compound & symmetry & case & functional & remark & result & measured \\
\hline
wurtzite MgTe & P63mc & Rh substituting for Mg, 1 in 18 & PBEsol & - & total magnetic moment per cell 3 μB; largest on-site spin moment 1.446 μB & - \\
hafnon (hafnium(IV) silicate) & - & gold-for-silicon substitution, 1 of 6 replaced & DD-r²SCANH & - & computed widest DOS gap near the Fermi level EF 2.628 eV; computed occupied-unoccupied gap 2.460 eV; total magnetic moment per cell 1 μB; largest on-site spin moment 0.316 μB & undoped HfSiO4 (amorphous): band gap = 6.0 eV \\
W2IrPt & P4/mmm & - & HSE06 & - & density of electronic states g(E) within roughly 0.4 eV on either side of the Fermi level 0.491 states/eV per atom & - \\
Pd3In7 & Im-3m & Mg substituting for Pd, 1 in 12 & optPBE-vdW & - & density of electronic states g(E) within roughly 0.4 eV on either side of the Fermi level 0.242 states/eV per atom & - \\
Y3RhPd2Sn3 & P-62m & - & r2SCAN & - & V/N 21.4 A^3/atom & - \\
Al2N3Sc & P-6m2, No. 187 & cobalt-for-aluminum substitution (site 1 of 3), 1 of 12 replaced & HSE06 & - & computed widest DOS gap near the Fermi level EF 2.504 eV; computed occupied-unoccupied gap 2.504 eV; total magnetic moment per cell 2 μB; largest on-site spin moment 1.788 μB & - \\
AsSZr & Immm, No. 71 & (100) face, 3.6 Å thick film & r2SCAN & - & work function φ 3.94 eV & - \\
IrCoNi2Al4 & I4mm & - & PET-OMat-S (machine-learned potential) & - & second-order elastic constant C44 121.8 GPa; ν_VRH 0.328; longitudinal wave velocity of the polycrystalline aggregate 5.778 km s⁻¹; S-wave velocity of the polycrystalline material 2.922 km s⁻¹; Debye temperature (elastic) 420.6 K & - \\
Al3AuRu2 & P4/mmm, No. 123 & - & PBEsol+DMFT & - & long-time d-shell moment in the paramagnet (maximum over sites) 0.000 μB; instantaneous d-shell moment (maximum over sites) 1.357 μB; quasiparticle mass enhancement 1.076 & - \\
cubic perovskite strontium ferrate(IV) & Pm-3m, No. 221 & potassium-for-strontium substitution, 1 of 8 replaced & PBEsol & doubtful & total magnetic moment per cell 25.4 μB & - \\
Co3Ir2Rh & P3m1, No. 156 & (11-20) face, 3.9 Å thick film & PBEsol+DMFT & - & computed VBM–CBM gap 0.00 eV & - \\
CKNS & Pbcm, No. 57 & neutral sulfur-site vacancy, supercell of 32 atoms & r2SCAN & - & computed widest DOS gap near the Fermi level EF 4.577 eV; computed occupied-unoccupied gap 4.577 eV & - \\